First-principles data

zinc-blende GaAs (space group F-43m), Y on Ga's site next to a vacancy of Ga, in the lowest form on its migration path by GGA-PBEsol (remark: the same calculation in r2SCAN missed its lab check) -> minimum eigenvalue of the elastic dipole tensor P(q = -3), electron chemical potential at the VBM (positive for a defect that expands the host) -7.6 eV, intermediate principal value of the elastic dipole tensor (positive = expansive) for charge state -3, Fermi level at the VBM 0.0 eV, P_max(q = -3, E_F = E_VBM), largest eigenvalue of the elastic dipole tensor (positive = expansion) 0.3 eV
Si (space group Fd3̄m, No. 227), Si primary knock-on atom (PKA), PKA bonded to 4 Si, 144-atom supercell, T = 0 K, recoil about 3° off [3̄1̄1̄] and 57° from the direction to a bonded neighbor, impact parameter 0.2 Å with the Si atom 4.5 Å ahead by r2SCAN molecular dynamics -> largest single-atom E_kin excluding the struck atom, following a recoil of 6.91 eV 2.7 eV, largest single-atom E_kin excluding the struck atom, following a recoil of 8.29 eV 2.7 eV, largest single-atom E_kin excluding the struck atom, following a recoil of 9.95 eV 2.5 eV, largest single-atom E_kin excluding the struck atom, following a recoil of 11.9 eV 1.9 eV, largest single-atom E_kin excluding the struck atom, following a recoil of 14.3 eV 3.2 eV, largest single-atom E_kin excluding the struck atom, following a recoil of 17.2 eV 4.8 eV
Ru₂MgSc₃ (space group P4/mmm, No. 123), (110)-oriented single crystal, current direction [11̄0], completely diffuse boundary scattering at the surfaces by r2SCAN + a Boltzmann size-effect model (remark: not checked against measurements; its bulk resistivity comes from a calculation that missed its lab check) -> electrical resistivity as a 5 nm thin film at 295 K 32.8 μΩ·cm, electrical resistivity as a 10 nm thin film at 295 K 22.5 μΩ·cm, electrical resistivity as a 20 nm thin film at 295 K 17.2 μΩ·cm
gas-phase reaction HfI4 + Si(OH)3(Si(OH)3) → Hf(Si(OH)3)I3 + SiI(OH)3, second reactant: a molecular model of an oxygen vacancy, which is an Si-Si bond; surface modeled: silica by ωB97X-D3(BJ) (remark: the pair has a much lower bound form, so the molecule may stay on the site instead; the new group bends back onto the metal, which a surface may not allow) -> Δ_rS(298 K, 1 bar) 28.2 J/(mol K), ΔZPE of reaction -2.2 kJ/mol
amorphous SiO2 with 4.1 F per nm², etch step (*O)2SiF2 + HF(g) + HF(g) → (*O)SiF3 + *OH + HF(g) (HF breaking the Si-O back bond, with a second HF as the proton's relay), at the Si that starts bonded to F at 1.56, F at 1.58, O at 1.60 and O at 1.61 Å, whose 1.61 Å bond breaks, 1.45 nm² cell by r2SCAN+rVV10 (remark: not checked against measurements; a lower adsorbed state, with the proton already passed, may exist; one patch of a glass that a learned potential made; one site of one small amorphous model; the surface is metastable, as it has a lower form) -> E(slab with both reactants co-adsorbed) − E(slab) − ΣE(isolated molecules) -0.88 eV
the reaction TiI2* → TiI* + I* on Si/Ti-terminated C54-TiSi2(131) (axes a < b < c) by RPBE//rev-vdW-DF2 -> forward barrier E_a,fwd, referenced to the adsorbed reactant 0.76 eV
reaction Ru(cyclo[C(CHCH3)CHCHCHCH])(dmpd)* → Ru(dmpd)* + cyclo[C(CHCH3)CHCHCHCH]* on Ru(10-11), dmpd: 2,4-dimethylpentadienyl by harmonic transition-state theory on r2SCAN+rVV10//rev-vdW-DF2 (remark: the same calculation in rev-vdW-DF2 missed its lab check on barriers; close to its periodic image, so may depend on the cell's size; the barrier may be too low, as DFT didn't follow the whole path; the saddle is mainly another motion than the bond's breaking) -> log10 of the rate constant of the forward reaction in s⁻¹ at 200 °C 9.3, log10 of the rate constant of the forward reaction in s⁻¹ at 300 °C 9.8, log10 of the rate constant of the forward reaction in s⁻¹ at 400 °C 10.2
gaseous WOBr2⁻, doublet, anion of: dibromooxotungsten by ωB97X-D3(BJ) -> harmonic wavenumber of normal mode 1 of 6 in order of increasing frequency 61 cm-1, harmonic wavenumber of normal mode 2 of 6 in order of increasing frequency 115 cm-1, harmonic wavenumber of normal mode 3 of 6 in order of increasing frequency 174 cm-1, harmonic wavenumber of normal mode 4 of 6 in order of increasing frequency 226 cm-1, harmonic wavenumber of normal mode 5 of 6 in order of increasing frequency 272 cm-1, harmonic wavenumber of normal mode 6 of 6 in order of increasing frequency 1047 cm-1
m-ZrO₂ (1̄01) slab in vacuum (P21/c, 5 cation layers), unpassivated by r2SCAN+rVV10 (remark: not checked against measurements) -> surface stress f along the 5.23 Å cell axis (f > 0 for tension) -3.05 N/m, surface stress in the in-plane direction orthogonal to the 5.23 Å edge of the surface cell (positive values tensile) 1.29 N/m, magnitude of the shear component of the surface stress along the 5.23 Å axis 0.17 N/m
fluorinated monoclinic HfO2(001), with 7.6 bridging F per nm², recoil ejection of O from the surface, O recoil perpendicular to and away from the surface, site 1.71 Å below the outermost atom, 3 O–Hf surface bonds, cell area 1.06 nm², 0 K by RPBE on r2SCAN geometries (remark: not checked against measurements) -> single-point removal energy of neutral O with no geometry optimization 9.16 eV
3C-SiC (space group F-43m), Pd migration by the interstitial mechanism, path: the lowest for long-range travel, charge 0 by GGA-PBEsol (remark: not checked against measurements) -> diffusion barrier 1.83 eV
gas-phase reaction GaMe2Cl + HF → GaMe2F + HCl by PBE0-D3(BJ) (remark: not checked against measurements; the saddle lies below the separated products; the reactants first form a complex; the barrier from the reactants' complex may be much higher) -> Δ‡H (one step, 298 K, from separated reactants) -5.4 kJ/mol, activation entropy at 298 K and 1 bar for a single step, relative to separated reactants -140 J/(mol K)
breaking of the Si-O bond in a cluster model of SiO₂, Si(OSiH₃)(OH)₂-OH, by HF with H₃O⁺ participation in the aqueous phase, 3 extra explicit H2O, [preassociated etchant] = 1 M, associative alternative to the lowest-energy path found by ωB97M-V/SMD//B3LYP-D4 (remark: this method missed its lab check) -> activation free energy at 25 °C (largest rise from the reactants or any earlier minimum) 66.2 kJ/mol
β-Si3N4 (space group P63/m), Ge on Si's site next to a vacancy of N, on the N site with 3 Si neighbours at a mean 1.74 Å, net spin 0 μB at charge -1 and 1 μB at charge -2, in a metastable form at charge -1 by r²SCAN (remark: such values missed their lab check) -> Franck–Condon relaxation energy in charge state -1 after a vertical transition from charge state -2 1.00 eV, mean number of phonons emitted (Huang–Rhys factor) on relaxing in charge state -1 from the charge -2 geometry 21, effective phonon frequency ħΩ for charge state -1 in the -1/-2 configuration coordinate diagram 42 meV, Franck–Condon relaxation energy in charge state -2 after a vertical transition from charge state -1 0.92 eV, mean number of phonons emitted (Huang–Rhys factor) on relaxing in charge state -2 from the charge -1 geometry 20, effective phonon frequency ħΩ for charge state -2 in the -1/-2 configuration coordinate diagram 38 meV
amorphous In-Ga-Zn oxide (In:Ga:Zn = 1:1:2), Ga atom (bonded to 4 O; 3.21 Å from the defect) at an O vacancy holding one H (charge +1; as H on metal; the missing O was bonded to 1 Ga and 2 Zn; nearest metals Zn at 1.7 Å, Zn at 1.8 Å, Ga at 2.6 Å, Zn at 3.1 Å and Ga at 3.2 Å) by HSE06 on r2SCAN geometries (remark: such values missed their lab check; a learned potential made the glass) -> gallium-71 quadrupolar coupling C_Q 14.4 MHz
aqueous cleavage of the Zn-O bond of Zn(OH)(H2O)2-OSn(OH)3 (a cluster model of an oxide of In, Ga, Zn or Sn, such as IGZO or ITO) by HF with H3O⁺, extra explicit H2O: 3, etchant: 1 mol/L, preassociated, pathway: metal binds incoming ligand first by ωB97M-V/C-PCM//B3LYP-D4 (remark: this method missed its lab check; the change with temperature is unreliable; the metal has fewer neighbors than in many solids, so may react far more easily than its film; the metal may hold too few waters; ωB97M-V's barriers on metals are below measured ones; forms with a further bridge, which can be much lower, were left out) -> log10 k (Eyring, per bond, k in s⁻¹, 80 °C, 1 M preassociated etchant) 10.6
polar orthorhombic (Pca21) Hf0.5Zr0.5O2 with Mg on 3.12% of the cation sites and compensating vacancies on 1.56% of the O sites, clamped to the polar phase's (111) plane at -2% biaxial strain, in its own lowest orientation, one quasi-random Zr16Hf15MgO63 cell by LDA (remark: not checked against measurements) -> energy above the polar Pca2_1 film 0.0 meV per formula unit
aqueous-phase attack of the OH⁻ ion that cleaves the Si–N bond of Si(NH₂)₂(OH)-NHSiH₃ (a cluster representing silicon nitride), 1 further explicit water, etchant at 1 mol/L, associative path by ωB97M-V/SMD//B3LYP-D4 (remark: this method missed its lab check; with so few waters the separated reactants lie too high, so the etchant seems too reactive; ωB97M-V's Si-N barriers are far below those from measured etch rates) -> gas-phase electronic contribution to ΔG‡ at 25 °C 54.7 kJ/mol, continuum solvation contribution to the Gibbs energy of activation at 25 °C -4.6 kJ/mol, zero-point vibrational energy (ZPVE) contribution to the Gibbs energy of activation at 25 °C -6.7 kJ/mol, thermal enthalpy term in the activation free energy at 25 °C -3.5 kJ/mol, entropic contribution (−TΔS‡) to the Gibbs free energy of activation at 25 °C 9.6 kJ/mol
the aqueous cleavage of the Si-N bond of Si(OH)3-NHSiH3 (a cluster model of silicon nitride) by H2SO4, 3 further explicit waters, etchant at 1 mol/L, its parts already together, associative path by r2SCAN-D4/SMD//B3LYP-D4 (remark: this method missed its lab check; ωB97M-V's Si-N barriers are far below those from measured etch rates) -> activation free energy at 25 °C (largest rise from the reactants or any earlier minimum) 25.9 kJ/mol, log10 k (Eyring, per bond, k in s⁻¹, 25 °C, 1 M preassociated etchant) 8.3
TiAl3 (space group I4/mmm), La migration by the vacancy mechanism, on Al's site, paired with a vacancy of Al, rich limits set by the pure elements or spontaneous vacancies, ignoring other compounds by r²SCAN (remark: this method missed its lab check; diffusion in real samples may be far faster) -> activation energy for diffusion including vacancy formation in the titanium-rich limit 2.76 eV, activation energy for diffusion including vacancy formation in the aluminum-rich limit 3.34 eV
Cu (space group Fm-3m), free-standing 0.41 nm thick (111) film, 2 atomic layers, 300 K, current along [10-1] by r²SCAN (remark: not checked against measurements) -> ballistic conductance per unit width G/W 6.95 G₀/nm, ballistic electrical conductance divided by cross-section area 1.30 ×10¹⁵ S/m², ballistic conductance per area normalized to the bulk value 1.11, σ/σ_bulk in the constant relaxation time approximation with τ = τ_bulk 1.08
gas-phase reaction GaBr → Ga + Br by a collision-limit estimate on PBE0-D3(BJ) (remark: not checked against measurements) -> log₁₀ of the upper-bound high-pressure-limit rate coefficient in s⁻¹ at 200 °C -29.7, log₁₀ of the upper-bound high-pressure-limit rate coefficient in s⁻¹ at 300 °C -22.0, log₁₀ of the upper-bound high-pressure-limit rate coefficient in s⁻¹ at 400 °C -16.5
amorphous TiO2 with 4.1 OH per nm², reaction O-H* + MoO2Cl2 → O-MoO2Cl* + HCl at a full inhibitor layer of bis(dimethylamino)dimethylsilane (bound by SiMe2(NMe2)2 + H* → SiC4H12N* + C2H7N; 2.0 per nm²), 1.46 nm² cell by optB88-vdW//r2SCAN+rVV10 (remark: not checked against measurements; one patch of a glass that a learned potential made) -> apparent barrier (transition state vs. separated reactants) 0.03 eV, transition-state energy relative to the adsorbed state 1.21 eV, inhibitor-induced shift in transition-state energy (inhibited minus uninhibited surface, each at its best site) 0.81 eV, final-state energy with products adsorbed, relative to reactants at infinite separation -0.45 eV, ΔE, separated reactants → separated products -0.10 eV
cluster of 5 Cu atoms on the bare TaC(100) surface, most stable 3D or vertical isomer by r2SCAN+rVV10 -> closest Cu···Cu contact within the cluster 2.36 angstrom, closest contact with a surface C atom 1.93 angstrom, q_B(cluster) -0.12 e, net spin magnetisation of the cluster by Hirshfeld partitioning 0.0 μB, energy to detach the cluster from the support with its shape held frozen (positive if bound) 8.37 eV
surface reaction MoH(CO)₂_ads → MoH(CO)_ads + CO_ads over Mo(110) by optB88-vdW//rev-vdW-DF2 (remark: this method puts whole depositions too far uphill) -> energy change of the surface reaction, each species adsorbed on its own 0.30 eV
interstitial H near the interface of monoclinic HfO2(001) on amorphous SiO2, 1.5 Å into the amorphous SiO2 from interface 1, bonded to 1 O at charge +1, bonded to 1 Si at charge -1 by HSE (remark: one site in one model; a metastable level; the H stays a proton, with its electrons on the stack's own atoms; this method missed its lab check; includes rebonding) -> ΔQ (0/-1) 13.9 amu^½ Å
N/Ge(100), coverage 1.6 N nm⁻², adsorbed on the clean p(2×2) buckled-dimer reconstruction, 1.28 nm² slab cell by r2SCAN+rVV10 (remark: a rebuilt layer, which a real surface needn't reach; from a provisional projection) -> mean nitrogen–germanium ICOHP for added nitrogen that is 3-fold coordinated by germanium and sits over 0.6 Å below at least one of those atoms -6.77 eV, ICOBI_avg(N–Ge) for introduced N bound to 3 Ge (the highest of them more than 0.6 Å above that N) 0.89
gaseous BMe(NMe3), name: methyl(trimethylamine)boron by ωB97M-V//ωB97X-D3(BJ) -> B 2p contribution to the orbital from which the electron is removed in vertical ionisation 47 %, B 2s contribution to the orbital from which the electron is removed in vertical ionisation 32 %, H 1s contribution to the orbital from which the electron is removed in vertical ionisation 6 %, C 2p contribution to the orbital from which the electron is removed in vertical ionisation 5 %, portion of the vertically ionised orbital falling outside the shells occupied in the free atoms 5 %, √⟨r²⟩ of the orbital emptied upon vertical ionization 1.6 angstrom
amorphous oxide with a metal composition of In:Ga:Zn = 5:1:6, O atom (bonded to 1 In and 3 Zn; 3.18 Å from the defect) at interstitial H (charge -1; as H on metal; nearest metals Zn at 1.7 Å, Zn at 1.7 Å, Ga at 2.8 Å, Zn at 3.0 Å and In at 3.1 Å) by HSE06 on r2SCAN geometries (remark: such values missed their lab check; a learned potential made the glass; usually not the lowest form at this charge) -> ¹⁷O C_Q -2.32 MHz
gas-phase reaction of Pt(CH₃)₂(CO)₂ with SiH₄ giving the oxidative-addition product PtH(SiH₃)(CH₃)₂(CO)₂ by transition-state theory with Eckart tunneling on ωB97M-V//ωB97X-D3(BJ) (remark: this method missed its lab check on rates; may be far slower at low pressure) -> common logarithm of the high-pressure limiting rate coefficient in cm³ molecule⁻¹ s⁻¹ at 100 °C -25.9, common logarithm of the high-pressure limiting rate coefficient in cm³ molecule⁻¹ s⁻¹ at 200 °C -23.2, common logarithm of the high-pressure limiting rate coefficient in cm³ molecule⁻¹ s⁻¹ at 300 °C -21.5, common logarithm of the high-pressure limiting rate coefficient in cm³ molecule⁻¹ s⁻¹ at 400 °C -20.2
single adatom of Cu on the Ir(111) substrate capped with one pseudomorphic Rh layer by transition-state theory on PBEsol with r2SCAN+rVV10's prefactor (remark: not checked against measurements; the added element's arrangement is assumed) -> jump rate per path along the easiest diffusion direction at 25 °C 1.3e+10 s⁻¹, jump rate per path along the easiest diffusion direction at 100 °C 3.5e+10 s⁻¹
aqueous cleavage of the Si-N bond of SiF2-NH in the ring SiF2NH(SiH2NH)2 (a cluster model of silicon nitride) by F⁻, 3 additional explicit water molecules, 1 M etchant, associative mechanism by ωB97M-V/C-PCM//B3LYP-D4 (remark: this method missed its lab check; ωB97M-V's Si-N barriers are far below those from measured etch rates) -> activation free energy at 25 °C (largest rise from the reactants or any earlier minimum) 65.8 kJ/mol, log10 of the reaction rate per bond in 1/s from the Eyring equation at 25 °C with 1 M etchant 1.3